1. tetragonal LaPtAuSi2(1 0 0) (P4/nmm, #129), t_film = 12.9 Å: HSE06 calculated electronic band gap 0.00 eV
2. orthorhombic V3Cu(0 1 0) (Cmmm, #65), t_film = 9.7 Å: vdW-DF-C09 electronic density of states near the Fermi level (within about 0.2 eV) 1.090 states/eV per atom
3. monoclinic Ga4Al3AsSb6 (Cm, #8), Si_{Ga} defect (site 3 of 4), substitution level 1/12: PET-OMAD-S (machine-learned potential) energy of substitution 0.71 eV
4. monoclinic CsGaSe2 (C2/c, #15), Si_{Ga} defect, substitution level 1/8: r2SCAN energy of substitution 2.02 eV
5. cubic MgZrAuAg (F-43m, #216), Nb_{Zr} defect, substitution level 1/8: r2SCAN length of lattice vector a 6.678 angstrom, ⟨d_NN⟩ (dopant site, 8-fold coordination) 2.839 angstrom, change in average atomic volume -0.769 %
6. hexagonal YAuSi (P-6m2, #187), Si_{Au}^{0} defect, supercell size: 36 atoms: r2SCAN electronic density of states near the Fermi level (within about 0.4 eV) 0.461 states/eV per atom
7. Ca2VO4, (010) slab, ≈14-Å-thick layer with the outermost Ca substituted by Mg, indices in the ordered crystal's lattice basis: r2SCAN maximum spin magnetic moment on a single atom 1.032 μB
8. monoclinic Cs6RbKAu4P4 (Cm, #8): r2SCAN ΔE_f -0.58 eV atom⁻¹
9. monoclinic Y6ZnSe5(0 1 0) (C2/m, #12), t_film = 12.1 Å: LDA vacuum work function 3.10 eV
10. monoclinic CuHgO2(0 1 0) (C2/m, #12), t_film = 6.0 Å: r2SCAN ionisation energy 5.19 eV
11. tetragonal Pt2CuAl (P4/mmm, #123), Hg_{Al} defect, substitution level 1/8: BEEF-vdW energy of substitution 2.78 eV
12. orthorhombic Ga3Al5P5Sb3 (Pmm2, #25), Si_{Al} defect (site 2 of 5), substitution level 1/10: r2SCAN length of lattice vector a 4.078 angstrom, unit cell dimension b 4.035 angstrom, c lattice constant 22.71 angstrom, ⟨d_NN⟩ (dopant site, 4-fold coordination) 2.451 angstrom, change in average atomic volume -0.469 %